## L12 CrNi3 (Pm-3m)
vdW-DF-cx results
D(E) averaged from about 0.4 eV below to about 0.4 eV above E$_{F}$: 1.205 states/eV per atom
spin polarisation of the electronic states near the Fermi level: 65.00 %
maximum spin magnetic moment on a single atom: 1.974 Bohr magnetons

## Ni6 W7 (R-3m)
vdW-DF3-opt1 results
D(E) averaged from about 0.4 eV below to about 0.4 eV above E$_{F}$: 0.962 states/eV per atom

## Al2 Hf1 Sc9 (P4/mmm)
r²SCAN results
D(E) averaged from about 0.4 eV below to about 0.4 eV above E$_{F}$: 1.234 states/eV per atom

## Ir6 Ta1 Zr1 (P4/mmm), Zr$_\text{Ir}$ (q = 0) defect (site 1 of 2), cell size N$_{atoms}$ = 32
GGA-PBEsol results
D(E) averaged from about 0.4 eV below to about 0.4 eV above E$_{F}$: 0.567 states/eV per atom